Relaxed structures from a DFT study of these cases:
- N on O's site near the interface of amorphous HfO2 on amorphous InGaZn4O7
- N on O's site with added H near the interface of amorphous HfO2 on amorphous InGaZn4O7

They can include metastable forms and reference structures, such as a clean host or a free molecule. Learned potentials proposed many of the starting structures, and made any amorphous part.

A periodic cell (Ga11HHf40In11NO156Zn44, charge +5, net moment 1 μB), relaxed in r2SCAN:
264
Lattice="11 0 0 0 11 0 0 0 26.5684" pbc="T T T"
O 4.424 8.622 0.085
O 2.921 6.543 0.609
O 10.913 7.19 0.597
In 1.513 2.562 0.804
O 9.686 9.595 0.823
O 6.785 9.034 0.911
Zn 0.154 10.867 0.971
Zn 7.273 7.148 1.065
O 6.112 5.593 1.289
Zn 2.791 8.462 1.256
Zn 5.812 1.826 1.438
O 1.339 4.528 1.412
O 5.106 0.009 1.528
In 7.965 10.613 1.539
O 1.792 10.011 1.552
O 10.819 1.655 1.947
Zn 4.353 6.059 1.898
Zn 10.05 8.073 2.127
Zn 3.27 0.089 2.185
O 7.722 1.526 2.242
Zn 5.537 9.241 2.439
O 2.557 1.887 2.487
O 5.286 3.266 2.595
O 8.791 4.181 2.625
Zn 6.827 4.349 2.624
Ga 9.245 2.422 2.664
O 4.216 7.925 2.726
O 8.362 7.29 2.768
Zn 1.452 5.26 3.116
O 3.385 5.557 3.617
O 6.975 10.046 3.622
Zn 0.88 1.875 3.69
In 3.625 3.284 3.728
O 0.056 6.368 3.887
O 10.128 9.164 3.899
In 8.912 5.713 4.075
O 3.841 10.673 4.093
Ga 3.594 7.292 4.345
O 9.808 1.901 4.42
O 1.601 3.591 4.356
Zn 8.066 8.654 4.357
Zn 5.647 0.204 4.472
O 6.91 4.86 4.584
O 2.073 8.38 4.575
Zn 9.976 10.967 4.639
Ga 0.289 7.975 4.766
O 1.068 0.323 5.138
O 4.884 2.199 5.125
Ga 2.539 10.088 5.181
Zn 6.362 3.327 5.493
Zn 0.691 4.769 5.603
O 8.018 7.191 5.641
Zn 6.246 6.266 5.743
O 4.803 7.512 5.685
O 9.727 4.936 5.892
Zn 9.366 3.004 6.034
O 8.865 10.569 6.173
O 10.893 7.993 6.55
O 5.806 10.893 6.513
Ga 0.959 1.299 6.719
Zn 4.322 1.367 6.728
O 1.952 5.787 6.693
O 7.606 2.417 6.837
O 0.204 2.921 6.791
Zn 4.976 9.034 6.867
O 3.056 9.694 6.917
Ga 7.54 0.493 6.972
O 5.479 5 7.239
In 9.253 6.589 7.275
Zn 9.987 9.563 7.429
Zn 3.581 5.265 7.508
O 2.592 1.255 7.573
Zn 1.348 7.311 7.792
O 0.125 0.136 7.969
Zn 0.909 4.172 8.099
O 5.069 1.994 8.456
O 10.89 5.826 8.507
O 9.076 8.289 8.532
O 5.88 8.461 8.534
Ga 2.299 10.457 8.509
In 6.481 3.51 8.599
O 7.793 5.374 8.554
O 7.479 0.043 8.801
Zn 5.563 0.164 8.917
O 2.619 4.084 8.959
In 5.893 6.379 9.054
O 3.694 6.756 9.089
O 1.471 8.813 9.08
Zn 3.229 2.267 9.329
O 10.825 2.836 9.484
H 8.24 5.464 9.467
O 3.952 10.408 9.499
Ga 0.054 0.925 9.659
Zn 4.151 8.502 9.751
In 7.661 8.987 9.836
O 1.79 0.616 10.074
O 5.257 4.617 10.124
Ga 10.627 5.617 10.292
Zn 7.9 0.975 10.53
O 7.235 2.753 10.522
N 10.931 3.635 10.575
In 3.138 5.377 10.601
O 8.906 5.573 10.842
O 6.776 7.292 10.827
O 9.797 0.401 10.851
In 0.435 8.59 10.88
O 3.883 1.996 11.189
O 0.903 6.55 11.171
O 9.4 8.504 11.353
Zn 5.457 3.175 11.509
O 7.189 10.412 11.471
O 10.268 3.236 11.636
Zn 8.318 3.92 11.618
In 3.416 10.899 11.589
O 4.511 8.961 11.673
O 2.197 4.444 12.225
Zn 8.507 6.927 12.236
Ga 5.532 7.495 12.179
O 1.792 9.56 12.173
O 3.998 6.459 12.257
Zn 2.445 2.556 12.377
Zn 10.316 1.438 12.454
Zn 8.868 10.016 12.466
Zn 2.978 8.099 12.953
O 1.041 1.449 13.162
Zn 0.809 5.54 13.155
Zn 6.112 10.73 13.18
O 5.178 3.934 13.281
O 4.254 0.249 13.504
O 8.211 3.954 13.5
O 6.694 6.948 13.504
Zn 3.574 5.006 13.607
O 9.045 0.838 13.738
O 6.456 1.676 13.687
O 9.783 6.345 13.678
Zn 1.044 10.509 13.714
O 10.267 9.662 13.908
Zn 6.57 4.986 14
O 1.507 7.2 13.968
O 2.998 2.732 14.303
O 7.233 9.524 14.254
Ga 8.04 2.244 14.379
O 0.21 4.093 14.524
Zn 10.72 7.875 14.45
Hf 4.841 2.26 14.743
O 3.96 8.4 14.685
Hf 1.144 2.433 15.113
Hf 9.473 5.007 15.217
O 3.103 5.577 15.343
Zn 3.745 10.311 15.318
Hf 8.838 10.268 15.305
O 1.859 10.98 15.363
Hf 6.806 7.774 15.472
O 7.466 5.602 15.648
O 8.809 3.163 15.796
Hf 2.532 7.501 15.843
O 8.697 8.144 15.912
O 5.161 3.779 16.108
O 4.818 0.827 16.171
O 7.75 0.794 16.165
O 10.835 1.382 16.201
O 0.654 8.266 16.253
O 1.968 3.271 16.78
O 6.121 9.276 16.799
O 9.908 5.903 16.948
O 5.636 6.773 16.87
O 9.892 10.03 16.978
Hf 3.43 4.654 17.082
O 3.102 9.125 17.085
Hf 0.936 10.605 17.156
Hf 9.08 1.95 17.446
Hf 6.624 4.871 17.466
Hf 6.091 0.235 17.561
Hf 10.152 7.88 17.574
O 3.085 6.595 17.688
Hf 4.686 8.189 17.994
O 2.103 0.85 18.119
O 7.555 3.199 18.192
O 10.329 3.483 18.203
O 4.926 4.573 18.535
O 10.549 0.91 18.563
Hf 1.069 2.448 18.586
O 7.836 0.606 18.699
O 7.762 6.01 18.736
O 0.384 9.267 18.809
O 8.73 8.642 18.874
O 5.029 10.069 18.866
O 5.347 1.687 19.148
O 2.37 4.086 19.143
O 0.158 6.591 19.126
Hf 9.549 5.1 19.227
Hf 9.449 10.527 19.605
O 5.587 7.52 19.75
Hf 4.277 3.438 20.109
Hf 7.271 2.113 20.3
Hf 1.657 5.682 20.293
Hf 7.65 7.699 20.277
Hf 4.466 0.137 20.443
O 8.648 3.709 20.472
O 0.707 2.199 20.577
O 2.68 7.52 20.611
Hf 1.248 8.99 20.582
O 2.498 10.516 20.555
O 9.011 1.175 20.806
O 10.892 4.728 20.848
O 3.425 1.847 21.045
O 8.948 6.43 20.987
O 5.975 3.554 21.09
O 10.923 10.475 21.106
O 8.406 9.547 21.224
O 6.255 0.597 21.34
O 3.517 5.005 21.272
Hf 10.018 2.767 21.633
Hf 4.687 7.441 21.627
O 4.729 9.548 21.75
Hf 1.664 0.933 21.85
O 0.004 7.974 22.037
O 6.694 8.082 22.132
O 1.376 5.893 22.399
O 5.786 5.956 22.557
Hf 10.121 5.965 22.576
O 7.837 2.565 22.675
Hf 6.553 10.115 22.692
Hf 9.898 9.897 22.842
O 1.702 3.142 22.9
O 1.673 9.671 22.905
O 10.885 1.193 22.988
Hf 6.561 4.14 23.004
Hf 2.9 4.593 23.203
O 10.272 3.978 23.272
O 3.593 7.383 23.337
O 8.247 5.506 23.499
Hf 1.547 7.691 23.493
O 8.284 10.892 23.536
O 4.636 3.516 23.616
O 2.575 0.929 23.68
O 8.896 8.227 23.714
Hf 7.093 7.15 24.053
O 5.718 0.623 24.17
Hf 0.466 2.533 24.532
O 10.95 6.745 24.542
O 6.051 8.944 24.471
Hf 7.753 1.53 24.633
O 10.809 9.7 24.701
Hf 4.094 1.896 24.837
O 2.432 5.749 24.825
Hf 1.876 10.465 24.903
O 7.175 3.587 24.993
Zn 9.101 4.169 24.99
O 9.524 2.103 25.162
O 5.606 6.112 25.181
O 2.157 8.467 25.289
Hf 3.936 7.18 25.42
O 2.383 2.976 25.475
Hf 9.832 8.16 25.644
O 3.656 0.058 25.782
O 10.947 4.157 25.786
O 8.15 7.106 25.891
O 0.867 0.924 25.98
Hf 5.542 10.213 26.042
Zn 5.883 4.423 26.249
O 7.242 0.421 26.276
O 5.075 2.642 26.389
Hf 1.056 5.731 26.384

A periodic cell (Ga11HHf40In11NO156Zn44, charge +5, net moment 1 μB), relaxed in r2SCAN:
264
Lattice="11 0 0 0 11 0 0 0 26.5684" pbc="T T T"
O 4.42 8.59 0.167
O 2.957 6.502 0.634
O 10.95 7.139 0.569
O 9.728 9.526 0.812
In 1.488 2.496 0.851
O 6.791 9.01 0.927
Zn 0.21 10.775 0.991
Zn 7.291 7.12 1.052
O 6.136 5.555 1.275
Zn 2.813 8.378 1.344
O 1.377 4.476 1.444
Zn 5.836 1.787 1.473
In 8.016 10.559 1.514
O 5.107 10.973 1.566
O 1.793 9.903 1.68
Zn 4.379 5.984 1.93
O 10.828 1.567 1.967
O 7.746 1.459 2.227
Zn 10.123 7.977 2.151
Zn 3.285 10.99 2.255
O 2.573 1.785 2.498
Zn 5.574 9.186 2.477
O 5.306 3.251 2.603
O 8.826 4.115 2.595
Zn 6.857 4.332 2.629
Ga 9.258 2.357 2.684
O 8.377 7.266 2.725
O 4.302 7.829 2.807
Zn 1.458 5.24 3.151
Zn 0.899 1.727 3.699
In 3.632 3.207 3.708
O 3.394 5.478 3.655
O 6.989 10.009 3.654
O 0.044 6.415 3.755
O 10.171 9.102 3.915
In 8.918 5.684 4.027
O 3.864 10.503 4.151
O 1.617 3.474 4.313
O 9.817 1.803 4.439
Ga 3.716 7.18 4.427
Zn 8.09 8.613 4.354
Zn 5.655 0.128 4.514
O 6.969 4.816 4.578
O 2.147 8.229 4.676
Zn 9.935 10.871 4.67
Ga 0.325 7.913 4.793
O 4.898 1.98 5.021
O 1.07 0.182 5.159
Ga 2.561 9.962 5.244
Zn 6.219 3.309 5.406
Zn 0.666 4.491 5.59
O 8.105 7.151 5.591
O 9.772 4.85 5.786
O 4.847 7.308 5.866
Zn 9.277 2.959 6.002
Zn 6.389 6.056 6.026
O 8.823 10.385 6.187
O 1.889 5.728 6.614
O 0.044 7.972 6.618
O 5.775 10.761 6.648
Ga 0.873 1.181 6.708
Zn 4.324 1.409 6.716
O 7.559 2.308 6.761
O 0.185 2.842 6.767
O 5.176 4.465 6.821
Ga 7.557 0.413 6.963
Zn 5.11 8.862 6.972
O 2.997 9.465 7.022
In 9.296 6.523 7.209
H 1.216 5.856 7.322
O 2.56 1.139 7.485
Zn 10.017 9.476 7.515
Zn 3.631 5.301 7.561
Zn 1.835 7.863 7.652
O 7.511 5.411 7.894
O 10.845 0.266 7.972
Zn 0.804 3.886 8.244
In 6.378 3.58 8.385
O 10.832 5.605 8.378
O 4.998 1.99 8.468
O 9.052 8.174 8.606
Ga 2.383 10.544 8.58
O 5.975 8.278 8.738
O 7.496 0.07 8.828
Zn 5.563 0.183 8.873
O 2.568 4.101 8.945
O 3.234 6.946 8.878
O 1.233 9.144 9.073
Zn 3.204 2.306 9.347
In 6.697 6.344 9.537
O 3.99 10.368 9.521
O 10.656 2.851 9.57
Ga 0.013 0.932 9.68
Zn 4.271 8.398 9.763
In 7.725 9.149 9.906
O 1.802 0.8 10.025
O 5.247 4.854 9.955
Ga 10.403 5.704 10.126
O 7.157 2.909 10.414
Zn 7.841 1.139 10.518
In 2.956 5.563 10.482
N 10.751 3.747 10.594
O 8.658 5.69 10.688
O 9.752 0.517 10.91
In 0.406 8.659 10.879
O 0.704 6.584 11.062
O 3.895 2.056 11.191
O 6.889 7.55 11.236
Zn 5.391 3.354 11.367
O 9.404 8.656 11.366
O 7.186 10.578 11.498
Zn 8.169 4.044 11.634
In 3.467 10.948 11.598
O 10.13 3.403 11.695
O 4.485 9.021 11.664
O 2.137 4.522 12.126
O 3.886 6.552 12.142
O 1.771 9.661 12.14
Zn 8.574 7.04 12.217
Zn 2.425 2.639 12.33
Ga 5.415 7.614 12.385
Zn 10.279 1.609 12.481
Zn 8.9 10.196 12.463
Zn 2.833 8.145 12.905
O 1.025 1.53 13.126
Zn 0.73 5.56 13.083
O 5.128 3.984 13.181
Zn 6.141 10.79 13.219
O 4.267 0.32 13.517
O 8.124 4.032 13.522
Zn 3.529 5.069 13.508
O 9.707 6.396 13.633
O 6.463 1.73 13.687
Zn 1.033 10.602 13.699
O 9.05 0.92 13.769
O 6.322 6.931 13.787
O 1.401 7.208 13.938
O 10.276 9.742 13.915
Zn 6.439 4.977 14.158
O 2.973 2.818 14.262
O 7.247 9.54 14.267
Ga 8.02 2.311 14.407
O 0.18 4.117 14.472
Zn 10.643 7.931 14.466
O 3.804 8.509 14.59
Hf 4.816 2.29 14.678
Hf 1.143 2.476 15.101
Hf 9.467 5.049 15.2
O 3.128 5.649 15.272
Hf 8.841 10.322 15.309
Zn 3.713 10.382 15.335
O 1.843 0.107 15.352
Hf 6.851 7.797 15.553
O 7.51 5.644 15.72
O 8.805 3.218 15.816
Hf 2.498 7.556 15.802
O 8.788 8.182 15.869
O 5.207 3.861 16.003
O 7.737 0.844 16.163
O 4.819 0.904 16.161
O 10.815 1.431 16.192
O 0.662 8.397 16.24
O 1.968 3.343 16.758
O 6.117 9.311 16.797
O 9.999 5.962 16.885
O 5.646 6.793 16.913
Hf 3.447 4.715 17.013
O 3.135 9.159 17.038
O 9.849 10.107 17.022
Hf 0.903 10.68 17.142
Hf 9.082 1.976 17.454
Hf 6.65 4.877 17.484
Hf 6.087 0.282 17.554
O 3.074 6.631 17.64
Hf 10.184 7.905 17.57
Hf 4.676 8.21 17.997
O 2.106 0.909 18.088
O 7.543 3.192 18.207
O 10.329 3.523 18.205
O 4.915 4.554 18.483
O 10.573 0.958 18.567
Hf 1.081 2.502 18.588
O 7.844 0.608 18.698
O 7.791 6.006 18.736
O 8.713 8.623 18.813
O 0.376 9.308 18.81
O 5.024 10.093 18.851
O 5.357 1.693 19.145
O 0.167 6.613 19.137
O 2.372 4.116 19.153
Hf 9.561 5.113 19.27
Hf 9.476 10.518 19.563
O 5.607 7.545 19.752
Hf 4.286 3.455 20.092
Hf 7.281 2.094 20.32
Hf 1.664 5.703 20.301
Hf 7.673 7.724 20.285
Hf 4.46 0.151 20.424
O 8.654 3.703 20.483
O 2.496 10.547 20.509
O 0.727 2.231 20.585
O 2.704 7.537 20.577
Hf 1.265 9.005 20.584
O 9.027 1.157 20.804
O 10.898 4.742 20.866
O 3.431 1.867 21.033
O 8.943 6.431 21.011
O 5.977 3.545 21.095
O 8.538 9.469 21.15
O 10.957 10.496 21.116
O 3.564 5.051 21.247
O 6.247 0.575 21.347
Hf 10.029 2.76 21.643
Hf 4.7 7.435 21.613
Hf 1.669 0.937 21.835
O 4.665 9.555 21.756
O 0.033 7.977 22.028
O 6.689 8.153 22.148
O 1.398 5.903 22.396
O 5.848 5.964 22.524
Hf 10.126 5.972 22.607
O 7.832 2.533 22.671
Hf 9.852 9.847 22.789
Hf 6.384 10.159 22.793
O 1.767 9.65 22.871
O 10.908 1.223 22.977
O 1.76 3.196 22.955
Hf 6.578 4.125 23.014
Hf 2.961 4.653 23.191
O 10.289 3.971 23.281
O 3.604 7.298 23.322
O 8.25 5.473 23.527
Hf 1.565 7.694 23.491
O 8.227 10.822 23.509
O 4.658 3.518 23.649
O 2.556 0.952 23.686
O 8.932 8.141 23.672
Hf 7.098 7.143 24.026
O 5.683 0.596 24.188
Hf 0.507 2.519 24.537
O 10.986 6.708 24.535
O 5.948 8.885 24.522
Hf 7.779 1.493 24.635
O 10.842 9.629 24.632
Hf 4.071 1.912 24.879
O 2.476 5.72 24.86
Hf 1.886 10.448 24.871
O 7.197 3.537 24.998
Zn 9.119 4.133 24.995
O 9.547 2.055 25.139
O 5.62 6.075 25.16
O 2.215 8.464 25.273
Hf 3.969 7.179 25.436
O 2.385 2.932 25.56
Hf 9.866 8.117 25.634
O 3.644 0.043 25.792
O 10.955 4.114 25.806
O 8.153 7.123 25.871
O 0.868 0.859 25.99
Hf 5.515 10.189 26.109
Zn 5.908 4.392 26.245
O 7.251 0.368 26.259
O 5.108 2.601 26.41
Hf 1.098 5.667 26.405

A periodic cell (Ga11HHf40In11NO156Zn44, charge +5, net moment 1 μB), relaxed in r2SCAN:
264
Lattice="11 0 0 0 11 0 0 0 26.5684" pbc="T T T"
O 4.411 8.568 0.11
O 2.928 6.476 0.631
O 10.923 7.137 0.599
In 1.524 2.523 0.789
O 6.771 8.987 0.929
O 9.689 9.531 0.875
Zn 0.146 10.809 1.021
Zn 7.285 7.104 1.094
O 6.119 5.551 1.299
Zn 2.802 8.372 1.329
O 1.352 4.467 1.435
Zn 5.819 1.76 1.466
O 1.806 9.944 1.513
In 7.967 10.537 1.597
O 5.11 10.943 1.573
Zn 4.356 5.971 1.943
O 10.829 1.587 1.976
Zn 10.102 7.978 2.187
Zn 3.271 10.994 2.224
O 7.727 1.445 2.313
O 2.584 1.813 2.446
Zn 5.539 9.143 2.485
O 5.289 3.255 2.55
O 8.838 4.091 2.582
Zn 6.867 4.292 2.613
Ga 9.26 2.333 2.733
O 8.364 7.258 2.756
O 4.223 7.823 2.792
Zn 1.427 5.175 3.176
O 3.374 5.457 3.646
Zn 0.922 1.746 3.663
In 3.649 3.195 3.705
O 0.037 6.406 3.732
O 6.966 9.963 3.654
O 10.16 9.106 3.935
In 8.93 5.658 4.01
O 3.834 10.531 4.125
O 1.638 3.458 4.384
Ga 3.618 7.17 4.434
Zn 8.107 8.636 4.447
Zn 5.642 0.109 4.478
O 9.842 1.795 4.499
O 6.998 4.768 4.554
O 2.098 8.282 4.617
Ga 0.309 7.895 4.792
Zn 9.985 10.86 4.771
O 4.959 1.976 4.985
O 1.085 0.235 5.124
Ga 2.555 9.981 5.255
Zn 6.343 3.229 5.405
O 8.023 7.109 5.604
Zn 0.785 4.622 5.714
O 9.807 4.858 5.785
O 4.841 7.327 5.784
Zn 6.314 6.055 5.896
Zn 9.395 2.958 6.078
O 8.795 10.213 6.204
Ga 0.94 1.369 6.605
O 2.01 5.831 6.586
O 10.907 7.901 6.584
O 5.791 10.757 6.646
Zn 4.382 1.383 6.675
O 7.642 2.26 6.776
O 5.278 4.422 6.777
Ga 7.596 0.353 6.948
O 0.297 3.034 6.896
Zn 4.991 8.835 6.976
O 3.03 9.472 6.996
In 9.247 6.448 7.147
Zn 3.535 4.934 7.169
O 2.603 1.136 7.378
Zn 10.173 9.488 7.55
O 10.673 0.507 7.7
Zn 1.479 7.322 7.817
O 7.552 5.385 8.055
In 6.448 3.567 8.395
Zn 0.743 4.272 8.408
O 5.027 2.006 8.452
Ga 2.336 10.493 8.464
O 10.803 5.943 8.579
O 5.839 8.265 8.74
O 7.479 0.038 8.827
Zn 5.512 0.163 8.801
O 9.034 8.053 8.771
O 2.634 4.122 8.857
O 0.871 9.328 8.861
Zn 3.159 2.278 9.237
Ga 10.985 1.195 9.357
O 2.767 7.186 9.42
O 3.916 10.407 9.515
O 10.546 3.026 9.563
In 6.668 6.379 9.643
O 1.73 0.866 9.813
Zn 4.195 8.448 9.866
O 5.315 4.798 9.992
Ga 9.945 6.832 9.964
In 7.557 9.191 9.952
In 3.298 5.431 10.431
H 1.288 7.166 10.358
Zn 7.95 1.144 10.452
O 7.246 2.916 10.452
O 9.944 0.452 10.711
N 0.212 3.367 10.758
O 8.605 5.891 10.818
In 0.144 9.475 10.835
O 0.499 7.262 10.963
O 3.834 2.157 11.147
O 6.687 7.732 11.245
O 9.246 8.69 11.342
Zn 5.482 3.269 11.405
Zn 8.476 4.08 11.474
O 7.15 10.728 11.504
In 3.458 0.084 11.582
O 10.325 3.401 11.741
O 4.34 9.112 11.774
O 2.169 4.712 12.085
O 4.046 6.569 12.148
O 1.728 9.916 12.056
Zn 2.316 2.794 12.222
Zn 10.349 1.462 12.373
Zn 2.688 8.187 12.45
Zn 8.373 7.088 12.452
Zn 8.659 10.047 12.635
Ga 5.356 7.79 12.672
O 1.073 1.571 13.12
Zn 0.748 5.64 13.092
O 5.158 3.968 13.203
Zn 6.22 10.999 13.245
O 8.286 4.056 13.433
O 4.335 0.455 13.492
Zn 3.582 5.159 13.49
O 6.719 6.901 13.645
O 9.097 0.868 13.693
O 9.799 6.483 13.717
O 1.667 7.293 13.745
O 10.311 9.683 13.833
Zn 1.046 10.718 13.841
O 6.55 1.827 13.956
Zn 6.573 4.95 13.992
O 2.949 2.888 14.226
O 7.321 9.614 14.189
Ga 8.228 2.372 14.282
Zn 10.912 7.958 14.386
O 0.217 4.353 14.491
O 4.624 8.322 14.584
Hf 4.798 2.375 14.759
Hf 1.147 2.679 15.028
O 2.143 9.798 15.093
Zn 4.085 10.245 15.085
Hf 9.456 5.115 15.256
O 3.159 5.673 15.268
Hf 9.001 10.232 15.37
Hf 6.712 7.894 15.491
O 9.21 3.039 15.713
O 7.45 5.403 15.7
Hf 2.669 7.634 15.67
O 0.584 0.952 15.797
O 8.63 8.225 15.996
O 5.056 3.851 16.128
O 4.827 0.866 16.152
O 0.737 7.641 16.185
O 7.918 0.673 16.327
O 10.371 9.812 16.721
O 1.91 3.341 16.772
O 6.064 9.37 16.817
O 5.724 6.846 16.932
Hf 1.372 10.395 17.029
Hf 3.376 4.742 17.056
O 9.781 5.875 17.076
O 3.159 9.153 17.14
Hf 8.952 2.084 17.523
Hf 6.564 4.985 17.538
Hf 6.071 0.29 17.605
O 3.174 6.699 17.588
Hf 10.274 7.858 17.571
O 2.175 0.821 18.113
O 7.474 3.276 18.084
Hf 4.705 8.202 18.058
O 10.353 3.495 18.197
O 10.416 0.922 18.388
Hf 1.056 2.373 18.555
O 4.834 4.615 18.554
O 0.664 9.171 18.665
O 7.754 0.702 18.835
O 7.732 6.034 18.83
O 8.862 8.713 18.909
O 5.043 10.101 18.909
O 5.317 1.703 19.219
O 2.321 4.049 19.158
Hf 9.554 5.122 19.238
O 0.185 6.586 19.19
Hf 9.409 10.627 19.665
O 5.613 7.551 19.787
Hf 4.235 3.398 20.105
Hf 7.693 7.73 20.291
O 8.679 3.62 20.404
Hf 1.649 5.601 20.38
Hf 4.45 0.111 20.509
O 0.68 2.077 20.522
Hf 7.226 2.091 20.487
Hf 1.241 8.896 20.524
O 2.508 10.42 20.606
O 2.697 7.443 20.659
O 9.016 1.149 20.932
O 10.873 4.682 20.872
O 8.955 6.423 21.01
O 10.921 10.393 21.044
O 3.387 1.8 21.078
O 5.931 3.591 21.107
O 8.365 9.57 21.258
O 6.219 0.572 21.432
O 3.433 4.864 21.358
Hf 10.078 2.766 21.628
Hf 4.693 7.432 21.67
O 4.749 9.517 21.798
Hf 1.647 0.847 21.882
O 0.019 7.916 22.03
O 6.724 8.029 22.154
O 1.348 5.814 22.467
O 5.736 5.94 22.588
Hf 10.085 5.96 22.636
O 7.727 2.544 22.667
Hf 6.596 10.051 22.725
O 1.548 3.023 22.837
Hf 9.945 9.877 22.877
O 10.85 1.093 22.994
O 1.554 9.668 22.962
Hf 6.485 4.133 23.056
O 10.205 3.943 23.292
Hf 2.791 4.431 23.28
O 3.595 7.431 23.374
O 8.209 5.477 23.518
Hf 1.552 7.645 23.502
O 4.588 3.451 23.632
O 8.3 10.859 23.58
O 2.58 0.859 23.7
O 8.924 8.184 23.719
Hf 7.096 7.122 24.096
O 5.717 0.585 24.215
Hf 0.4 2.46 24.549
O 6.078 8.921 24.501
O 10.946 6.717 24.556
Hf 7.708 1.479 24.668
O 2.426 5.721 24.831
O 10.768 9.708 24.777
Hf 4.099 1.817 24.859
O 7.153 3.547 25.023
Zn 9.07 4.129 25.026
Hf 1.858 10.414 24.958
O 9.488 2.059 25.18
O 5.602 6.063 25.194
O 2.127 8.419 25.31
O 2.359 2.983 25.376
Hf 3.928 7.131 25.441
Hf 9.838 8.131 25.687
O 3.647 0.011 25.824
O 10.936 4.113 25.792
O 8.151 7.079 25.909
O 0.867 0.913 26.014
Hf 5.538 10.162 26.098
O 7.234 0.391 26.328
Zn 5.864 4.371 26.295
O 5.046 2.588 26.414
Hf 1.06 5.679 26.409
